Computed values

Task: estimate the DFT-LDA result for trigonal Hf2CN4 (P-3m1).
Answer: m_e* 1.16 m0

Task: estimate the r2SCAN+D3(BJ)-ATM result for orthorhombic AuAgY2Ca2Te6 (Amm2).
Answer: m_e* 0.60 m0

Task: estimate the HLE17 result for monoclinic Na2H2ClF3 (Pm).
Answer: m_e* 0.63 m0

Task: estimate the HLE17 result for monoclinic YRb2SbTe4 (P2/m) (remark: doubtful).
Answer: m_e* 0.30 m0

Q: What does r²SCAN give for orthorhombic Al3GaYN5 (Imm2)?
A: The m_e* is 0.36 m0.

Task: estimate the GGA-PBEsol result for monoclinic AlSc2N3 (P2/m) (remark: doubtful: the gap is so narrow that the bands may be inverted).
Answer: m_e* 0.18 m0

Q: What does r²SCAN give for monoclinic ordered Mg0.25Cd0.75S0.75Se0.25 (Pm)?
A: The m_e* is 0.18 m0.

Q: What does r²SCAN give for trigonal IrLiCs2Cl6 (P-3m1) (remark: doubtful)?
A: The m_e* is 1.74 m0.